First-principles data

formula  symmetry  case  theory  remark  result
α-gallium mononitride  -  phosphorus–iron defect pair (P_N–Fe_Ga), charge -1, spin 2, about Cs symmetry, nucleus: Ga with 4 N at 1.90 to 1.96 Å, 3.22 Å from the atom with the most spin, mean of 2 alike  DD-PBE0 on HSE06 geometries  -  e²qQ/h for ⁶⁹Ga -12.7 MHz; net unpaired spin inside the atomic Voronoi polyhedron 0.007 electrons
amorphous InGaZnO4 with 6.9 OH per nm²  -  Mo atom (in F4Mo; bonded to 4 F, and to 2 O of the surface) of the adsorbed product of the step O-H* + O-MoF5* → (O)2MoF4* + HF (earlier: MoF6 binds at O-H and loses F as HF), coverage 0.86 per nm²  r²SCAN ΔSCF on r²SCAN+rVV10 geometries  not checked against measurements; one small patch, and a learned potential made the glass; the surface is metastable, as it has a lower form; the product may have lower forms; less sure, as electrons probably drifted into a level that the hole pulls down; less sure for a transition metal in a compound  E_B(Mo 3d5/2) − E_B(Mo 3d5/2 of Mo bonded to 6 F in gas-phase MoF6) -5.07 eV; Mo 3d5/2 final-state shift (screening part only) vs. Mo bonded to 6 F in MoF6(g) -2.23 eV
monoclinic hafnium(IV) oxide  -  vacancy–niobium defect pair (V_O–Nb_Hf), charge -2, spin 1/2, on the O site with 4 Hf at a mean 2.20 Å, about C1 symmetry, nucleus: Nb with 6 O at 2.08 to 2.36 Å, part of the defect and with the most spin  r²SCAN on HSE06 geometries  transition-metal guests' couplings missed their lab check; the orbital term is left out, and may be large; in a test radical the isotropic part was over 25% off the all-electron value  anisotropic hyperfine constant b of ⁹³Nb (A∥ = a + 2b) -60.2 MHz
2H-aluminium nitride  -  vacancy–scandium defect pair (V_Al–Sc_Al), charge 0, spin 3/2, about Cs symmetry, nucleus: Al with 4 N at 1.87 to 1.89 Å, 1.87 Å from the atom with the most spin, mean of 2 alike, the higher in isotropic coupling's size of 2 such  DD-PBE0 on HSE06 geometries  the isotropic part lacks core polarization  ²⁷Al Fermi contact coupling A_iso -9.01 MHz; ²⁷Al anisotropic hyperfine constant b (A∥ = a + 2b) 0.35 MHz
α-cristobalite SiO2(101) with 4.9 single silanols per nm²  -  band of the O-H stretch of OH bonded to Hf and Ti (one mode per cell) at the reacting site after the step Hf-O-H* + TiCl4 → Hf-O-TiCl3* + HCl (earlier: HfCl4 binds at O-H and loses Cl as HCl, then H2O replaces the grafted group's Cl with OH, releasing HCl (three times)), 1.6 nm² cell  r²SCAN+rVV10  such values missed their lab check in r2SCAN+rVV10; the product may have lower forms  harmonic frequency 3799 1/cm; 0→1 transition wavenumber (Morse oscillator estimate) 3611 1/cm; harmonic band position after H → D exchange 2766 1/cm
[Ru(HO2)2(H2O)4]²⁺(aq)  -  octahedral, triplet, ligand bound by 2 O, protonated at O ×2; ligand, in any protonation state: peroxide  B3LYP-D4/C-PCM with no outer waters  a ligand is largely a radical, so the oxidation state is only formal  d_min(Ru–O_ligand) 1.892 Å; maximum Ru–O distance to the ligand 1.897 Å; r_min(Ru–O_water) 2.065 Å; length of the longest ruthenium–water bond 2.102 Å
a-Ga-Zn-O (cation ratio Ga:Zn = 2:1)  -  O atom (bonded to 3 Ga at 1.88 to 1.93 Å), pristine structure from quench run 7  HSE06 on r²SCAN geometries  such values missed their lab check; a learned potential made the glass  ¹⁷O QCC (C_Q) 5.61 MHz
a-In-Ga-O (cation ratio In:Ga = 3:1)  -  In atom (bonded to 5 O; 3.60 Å from the defect) at an O vacancy (charge +2; the missing O was bonded to 3 In and 1 Ga; nearest metals In at 2.1 Å, In at 2.2 Å, In at 2.6 Å, Ga at 2.6 Å and In at 3.6 Å)  r2SCAN  not checked against measurements; a learned potential made the glass; without the cell's charged background, about 0.2 eV higher per unit of positive charge; with the core hole its sign may differ  ΔE_B(In 1s, initial state) with respect to the pristine-film In average 0.17 eV; initial-state contribution to the In 1s binding energy shift, referenced to the same atom with no defect present 0.33 eV
a-In–Ga–Zn–O with cation ratio In:Ga:Zn = 5:1:6  -  hydroxyl's O at interstitial H (charge -1; with two electrons trapped on metals)  r²SCAN ΔSCF  a learned potential made the glass; without the cell's charged background, about 0.2 eV higher per unit of positive charge; most sites may ionize in a larger cell; some sites aren't minima in HSE06; most sites include a lasting rearrangement of the glass; most sites are probably less stable than at charge +1  avg. ΔBE(O 1s) (31 sites, vs. mean O BE of the defect-free film) 1.09 eV; O 1s chemical shift with respect to the average O 1s binding energy in the defect-free film, lowest of 31 sites 0.04 eV; O 1s binding energy minus its mean over O atoms in the defect-free film, highest of 31 sites 2.41 eV; chemical shift of the O 1s binding energy with respect to its average in the defect-free film, averaged over the 6 O atoms bound to 2 In and 1 Zn 1.27 eV; average O 1s binding energy shift of the 4 O atoms coordinated by 1 In, 1 Ga and 1 Zn, with respect to the O average in the defect-free film 1.46 eV; chemical shift of the O 1s binding energy with respect to its average in the defect-free film, averaged over the 8 O atoms bound to 1 In and 1 Zn 0.61 eV
undercoordinated Ge atom (three bonds to Si, one dangling bond) near the boundary between SiO2 and the (001) surface of relaxed Si0.75Ge0.25  -  0.5 Å into the Si0.75Ge0.25 from interface 2, total charge 0, reaction: Ge• + NH3 → Ge-NH2 + H  r²SCAN+rVV10 + transition-state theory with a kT/h prefactor  one path at one site in one model; the bonds that change differ from those named; the released atom ends up bonded, not free; the products have a lower arrangement; not checked against measurements  log10 k_−1 (k_−1 in s⁻¹, reverse step, ZPE-corrected) at 125 °C 8.7; log10 k_−1 (k_−1 in s⁻¹, reverse step, ZPE-corrected) at 400 °C 10.7
zinc-blende gallium monophosphide  F-43m  hydrogen–magnesium defect pair (H_i–Mg_Ga), charge 0, atom: P with 1 H at 1.41 Å and 3 Ga at 2.37 to 2.38 Å, 1.4 Å from the defect  PBEsol ΔSCF on r²SCAN geometries  such values missed their lab check, which had only other elements; one k-point can split like atoms by about 0.3 eV  P 2p core-level shift (CLS) referenced to the ideal bulk crystal 0.69 eV
clean Ir(111)  -  O atom (bonded to C and Ti) of intact adsorbed Ti(OiPr)4, at a coverage of 0.63/nm²  r²SCAN on r²SCAN+rVV10 geometries  a charge-transfer final state, so the main line may lie higher  final-state Bader charge of O, including the core-hole charge -0.71 e; increase in the adsorbate's Bader electron population with the core hole (an overestimate of the charge transfer) 0.69